DFT results

crystal  symmetry  functional  remark  calculated onset above band gap [eV]  onset of direct absorption at 10 per μm [eV]  direct absorption at 589 nm [per μm]  efficiency of an ideal solar cell 0.5 μm thick by direct absorption [%]
Na2SrCdAs2  Pmc21  r²SCAN+rVV10 shifted to the HSE06 gap  -  0.13  2.16  9.1  21.3
KGaAsH  P3m1, no. 156  r²SCAN shifted to the HSE06 gap  -  0.02  2.39  4.4  24.3
Zn2VN3  Cmc21, no. 36  r²SCAN shifted to the HSE06 gap  -  0.21  3.33  0.00  10.0
La2CuFeO6  R-3, no. 148  r²SCAN+U shifted to the HSE06 gap  -  0.46  1.95  59  17.9
AgPdGaO4  Imma, no. 74  r²SCAN shifted to the HSE06 gap  -  0.52  1.94  27  18.0
Rb2HgPb  Cmcm, no. 63  r²SCAN shifted to the HSE06 gap  -  0.19  1.37  85  11.9
BaYBSe4  P21/m, no. 11  r²SCAN+rVV10 shifted to the HSE06 gap  -  0.94  3.69  0.00  4.8
Sr2MnZrSe5  Cmc21, no. 36  r²SCAN+rVV10 shifted to the HSE06 gap  -  0.32  2.24  2.9  23.0
MnVO3-I  -  r²SCAN+U shifted to the HSE06 gap  -  0.04  2.89  0.00  8.4
LaScTcO6  C2, no. 5  r²SCAN shifted to the HSE06 gap  -  0.04  1.83  16  19.6
Zr2NiRuSb2  I-42d, no. 122  r²SCAN shifted to the HSE06 gap  -  0.66  1.94  15  15.8
Cs2Ca2NpS6  C2/m, no. 12  r²SCAN+rVV10 shifted to the HSE06 gap  -  0.14  2.18  2.5  21.3
K2PmErTe4  P2/m, no. 10  r²SCAN+rVV10 shifted to the HSE06 gap  4f levels left out  0.83  2.85  0.13  9.3
Cs3CeY3Se8  R-3m  r²SCAN+rVV10 shifted to the HSE06 gap  -  0.35  2.58  0.12  14.7
K2HgSnSe4  I-42m, no. 121  r²SCAN+rVV10 shifted to the HSE06 gap  -  0.06  2.86  0.00  11.9
TlPSeS2  Immm  r²SCAN+rVV10 shifted to the HSE06 gap  -  0.22  2.90  0.00  14.9
Tl2BaThS4  P2/m, no. 10  r²SCAN+rVV10 shifted to the HSE06 gap  -  0.48  3.49  0.00  8.5
KLaPaS4  Imma  r²SCAN+rVV10 shifted to the HSE06 gap  -  0.08  4.51  2.4  19.0
Tl2AuBr4  P4/mmm, no. 123  r²SCAN+rVV10 shifted to the HSE06 gap  -  0.08  1.41  0.18  20.3
LaAgOS  P4bm  r²SCAN shifted to the HSE06 gap  -  0.05  3.53  0.00  7.4
C6H12MnN8O4  P-1, no. 2  r²SCAN+rVV10 shifted to the HSE06 gap  -  0.10  2.25  0.00  14.7
KAgPuSe3  Cmcm, no. 63  r²SCAN+rVV10 shifted to the HSE06 gap  -  0.32  1.47  24  22.4
CeTa3O9  C2/m, no. 12  r²SCAN+U shifted to the HSE06 gap  -  0.25  5.63  0.00  5.4
TaNb(PO4)3  R3c  r²SCAN shifted to the HSE06 gap  -  0.19  2.22  4.9  20.6